Task: estimate the r2SCAN meta-GGA result for Sc7Si3 in #123.
Answer: mass density 2.99 g cm⁻³, energy relative to the most stable decomposition products 202 meV per atom, cohesive energy Ec 4.67 eV atom⁻¹ and DOS at EF 0.70 per eV per atom

Q: What does r2SCAN meta-GGA give for LiAg2VO4 in #139?
A: The mass density is 4.95 g cm⁻³, the energy relative to the most stable decomposition products is 155 meV per atom, the cohesive energy Ec is 4.46 eV atom⁻¹ and the DOS at EF is 0.12 per eV per atom.

Task: estimate the r2SCAN+rVV10 result for HfNb2O7 in #62.
Answer: mass density 6.46 g cm⁻³, energy relative to the most stable decomposition products 24 meV per atom and cohesive energy Ec 7.20 eV atom⁻¹

Task: estimate the r2SCAN meta-GGA result for BaYFe4Si4 in #123.
Answer: mass density 5.21 g cm⁻³, cohesive energy Ec 4.72 eV atom⁻¹ and DOS at EF 0.49 per eV per atom

Task: estimate the r2SCAN meta-GGA result for Be3WN4 in #121.
Answer: mass density 6.21 g cm⁻³, energy relative to the most stable decomposition products 16 meV per atom and cohesive energy Ec 5.77 eV atom⁻¹

Q: What does r2SCAN+rVV10 give for CuRuO4 in #13?
A: The mass density is 6.38 g cm⁻³, the cohesive energy Ec is 4.62 eV atom⁻¹ and the DOS at EF is 0.246 per eV per atom.

Task: estimate the r2SCAN meta-GGA result for TiTaCr in #5.
Answer: mass density 9.62 g cm⁻³, energy relative to the most stable decomposition products 52 meV per atom, cohesive energy Ec 5.33 eV atom⁻¹ and DOS at EF 0.74 per eV per atom

In experiments on KClO3 (P21/m), the density is 2320 kg/m³ (298 K).
Task: estimate the r2SCAN meta-GGA result for KClO3 in P-4m2.
Answer: mass density 2.28 g cm⁻³, energy relative to the most stable decomposition products 113 meV per atom and cohesive energy Ec 2.93 eV atom⁻¹

Q: What does r2SCAN+U give for MnAuF3 in #139?
A: The mass density is 6.18 g cm⁻³, the energy relative to the most stable decomposition products is 301 meV per atom and the DOS at EF is 0.28 per eV per atom.

Q: What does r2SCAN+U give for PtTiF4 in P4/nmm?
A: The mass density is 5.49 g cm⁻³, the energy relative to the most stable decomposition products is 350 meV per atom and the DOS at EF is 0.28 per eV per atom.

Q: What does r2SCAN meta-GGA give for NaSr5Ti4V2N12 in #99?
A: The mass density is 4.53 g cm⁻³, the energy relative to the most stable decomposition products is 50 meV per atom, the cohesive energy Ec is 5.42 eV atom⁻¹ and the DOS at EF is 0.05 per eV per atom.

Q: What does r2SCAN meta-GGA give for Pd3RhSe4 in #10?
A: The mass density is 7.73 g cm⁻³, the energy relative to the most stable decomposition products is 89 meV per atom, the cohesive energy Ec is 3.80 eV atom⁻¹ and the DOS at EF is 0.50 per eV per atom.

Q: What does r2SCAN+rVV10 give for Tl3In2O5(OH)5 in #6?
A: The mass density is 7.86 g cm⁻³, the energy relative to the most stable decomposition products is 12 meV per atom and the cohesive energy Ec is 3.83 eV atom⁻¹.

Q: What does r2SCAN meta-GGA give for Nb3Cr2In in #2?
A: The mass density is 8.10 g cm⁻³, the energy relative to the most stable decomposition products is 76 meV per atom, the cohesive energy Ec is 4.76 eV atom⁻¹ and the DOS at EF is 0.53 per eV per atom.

Q: What does r2SCAN+U give for HfV2O5 in #9?
A: The mass density is 6.64 g cm⁻³ and the energy relative to the most stable decomposition products is 63 meV per atom.

Q: What does r2SCAN+U+rVV10 give for YVI5 in #2?
A: The mass density is 4.85 g cm⁻³ and the energy relative to the most stable decomposition products is 23 meV per atom.

Measurements on KGaO2 (Pbca) find a density of 3.78 g/cm³.
Task: estimate the r2SCAN meta-GGA result for potassium metagallate (KGaO2) in #146.
Answer: mass density 3.42 g cm⁻³ and cohesive energy Ec 4.31 eV atom⁻¹

Q: What does r2SCAN meta-GGA give for CsTi2BiTe in #107?
A: The mass density is 5.69 g cm⁻³, the energy relative to the most stable decomposition products is 95 meV per atom, the cohesive energy Ec is 3.52 eV atom⁻¹ and the DOS at EF is 0.21 per eV per atom.

Task: estimate the r2SCAN+U result for Co2IrO4 in Pnnm.
Answer: mass density 7.94 g cm⁻³ and energy relative to the most stable decomposition products 54 meV per atom

Task: estimate the r2SCAN+D3 result for NbCo2 in #139.
Answer: mass density 8.80 g cm⁻³, energy relative to the most stable decomposition products 46 meV per atom and DOS at EF 0.58 per eV per atom

Task: estimate the r2SCAN meta-GGA result for tricopper silicide (Cu3Si) in #51 (treated as non-magnetic).
Answer: mass density 7.75 g cm⁻³, cohesive energy Ec 4.08 eV atom⁻¹ and DOS at EF 0.222 per eV per atom

Task: estimate the r2SCAN+rVV10 result for Ta2VBi in P21/m.
Answer: mass density 12.10 g cm⁻³, energy relative to the most stable decomposition products 90 meV per atom, cohesive energy Ec 6.00 eV atom⁻¹ and DOS at EF 0.84 per eV per atom

Q: What does r2SCAN+rVV10 give for PtV2Te3 in #167?
A: The mass density is 8.50 g cm⁻³, the energy relative to the most stable decomposition products is 161 meV per atom, the cohesive energy Ec is 4.33 eV atom⁻¹ and the DOS at EF is 0.24 per eV per atom.

Q: What does r2SCAN meta-GGA give for V2WMo in F-43m?
A: The mass density is 10.95 g cm⁻³, the energy relative to the most stable decomposition products is 18 meV per atom, the cohesive energy Ec is 5.83 eV atom⁻¹ and the DOS at EF is 0.89 per eV per atom.

Q: What does r2SCAN meta-GGA give for U2TiC2 in C2/m?
A: The mass density is 12.66 g cm⁻³, the energy relative to the most stable decomposition products is 130 meV per atom, the cohesive energy Ec is 6.58 eV atom⁻¹ and the DOS at EF is 0.74 per eV per atom.

Q: What does r2SCAN meta-GGA give for Ta6Ni7Sn7 in #146?
A: The mass density is 10.61 g cm⁻³, the energy relative to the most stable decomposition products is 29 meV per atom, the cohesive energy Ec is 5.37 eV atom⁻¹ and the DOS at EF is 0.38 per eV per atom.

Q: What does r2SCAN+rVV10 give for FeGeS2 in Pnma?
A: The mass density is 3.80 g cm⁻³, the energy relative to the most stable decomposition products is 52 meV per atom and the cohesive energy Ec is 4.16 eV atom⁻¹.

Task: estimate the r2SCAN meta-GGA result for Cu4MoO5 in #8.
Answer: mass density 5.44 g cm⁻³, energy relative to the most stable decomposition products 34 meV per atom and cohesive energy Ec 4.65 eV atom⁻¹

Q: What does r2SCAN+rVV10 give for diphosphorus triselenide (P2Se3) in #14 (treated as non-magnetic)?
A: The mass density is 3.93 g cm⁻³ and the cohesive energy Ec is 3.11 eV atom⁻¹.

Task: estimate the r2SCAN+rVV10 result for Zn2SnSiN4 in Pmn21.
Answer: mass density 5.95 g cm⁻³, energy relative to the most stable decomposition products 19 meV per atom and cohesive energy Ec 4.42 eV atom⁻¹

Task: estimate the r2SCAN+rVV10 result for Pd2SnBi2 in #11.
Answer: mass density 10.95 g cm⁻³, energy relative to the most stable decomposition products 26 meV per atom, cohesive energy Ec 3.81 eV atom⁻¹ and DOS at EF 0.42 per eV per atom

Q: What does r2SCAN meta-GGA give for SrCuSb2O5 in P-3?
A: The mass density is 5.67 g cm⁻³, the energy relative to the most stable decomposition products is 75 meV per atom, the cohesive energy Ec is 4.53 eV atom⁻¹ and the DOS at EF is 0.03 per eV per atom.